Calculated properties

Formula  Symmetry  System  Method  Result
Zr<sub>2</sub>Mo<sub>3</sub>Ge<sub>4</sub>  P2<sub>1</sub>/c  (010) face, 10.2 Å slab  r2SCAN meta-GGA  work function 3.73 eV
Ba<sub>2</sub>LuInO<sub>5</sub>  Cm  -  HSE06 hybrid DFT  theoretical band gap 4.08 eV